Within r2SCAN+D3(BJ), Sr substituting for K in KLa2TaO6 (space group R3) (1 in 4) is found to have a net magnetic moment of the simulation cell (spin only) of 1 μB and a highest spin moment of any atom of 0.263 μB.
Within optB86b-vdW, the (010) surface plane of Na₂TlAs (space group P2₁/m) (film thickness 11.3 Å) is found to have an E_vac − E_CBM of 3.1 eV.
Within r2SCAN, BaSrCa2Pt (space group P2/m) is found to have a length of lattice vector a of 5.782 Å, a cell length b of 5.789 Å and a cell parameter along the c axis of 6.030 Å.
A neutral Cr vacancy (site 1 of 2) in ScAgCr2O8 (space group I-4m2) (36-atom cell) was studied in HSE06, where its computed largest spacing between adjacent energy levels near the Fermi level equals 1.784 eV, its computed energy gap between occupied and unoccupied states equals 1.784 eV, its net magnetic moment of the simulation cell (spin only) equals 4 μB and its highest spin moment of any atom equals 0.629 μB.
ScNi₂Ge₃ (space group I4/mmm) was studied in PET-OMat-S (machine-learned potential), where its softest optical mode frequency at q = 0 (negative if unstable) equals 50.49 cm^-1.
Mo₄GaSe₈ (space group I4̄m2) was studied in PBEsol (remark: doubtful: the smearing may have much effect on the result), where its highest spin moment of any atom equals 0.153 μB.
The (110) surface plane of Sr₅N₂Se₂ (space group C2/m) (film thickness 9.2 Å) was studied in HSE06, where its E_vac − E_CBM equals 2.5 eV.
Within r2SCAN, antiperovskite tetramanganese nitride (space group Pm3̄m) is found to have a length of lattice vector a of 3.990 Å, a D_calc of 6.112 g cm⁻³, an average nearest-neighbor distance ⟨d_NN⟩ of 2.160 Å and an average distance from Mn to its 2 nearest neighbors of 2.201 Å. When it is measured, a = 3.85 Å (L'1) and the density is 6.76 g/cm³ (X-ray).
Substitutional vanadium on the Ge site in alpha-PbO2-type germanium oxide (space group Pbcn) (substituted fraction x = 1/8) was studied in WC (remark: doubtful: it includes the strain energy of another functional's geometry), where its substitution energy E_sub equals -2.5 eV.
Within HSE06, Pb₂TiSnO₆ (space group P4/mmm) is found to have a bulk modulus B_0 of 184 GPa.
Within PBEsol, a neutral missing S atom (V_S) (site 2 of 3) in ordered HfS₁.₅Se₀.₅ (space group P2₁/m) (calculated in a cell of 24 atoms) (remark: doubtful: the moment doesn't fit the electron count, so bands are partly filled on this k-mesh) is found to have a net magnetic moment of the simulation cell (spin only) of 1.124 μB and a highest spin moment of any atom of 0.156 μB.
Within r2SCAN+D3(BJ)-ATM+SOC, the (100) surface plane of Zr₃Nb₂N₅ (space group C2/m) (film thickness 18.4 Å) is found to have a density of electronic states g(E) within roughly 0.2 eV on either side of the Fermi level of 0.304 states/eV per atom.
Within r2SCAN, the (110) surface plane of Ir₅Rh (space group Amm2) (film thickness 5.8 Å) is found to have a density of electronic states g(E) within roughly 0.2 eV on either side of the Fermi level of 1.112 states/eV per atom.
A neutral missing O atom (V_O) (site 3 of 4) in MgCdZn₆O₈ (space group P3m1) (32-atom cell, chemical potentials of the pure elements) was studied in HSE06 (remark: doubtful: it includes the strain energy of another functional's geometry), where its formation energy E_f equals 4.6 eV.
The (100) surface plane of Pb₄SnSSe₄ (space group I4/m) (film thickness 14.3 Å) was studied in N12-SX, where its computed VBM–CBM gap equals 0.9 eV.
A neutral Mo vacancy in Ta3MoC2 (space group P3m1) (24-atom cell, from the pure elements) was studied in SevenNet-0 (machine-learned potential), where its formation energy E_f equals 3.0 eV.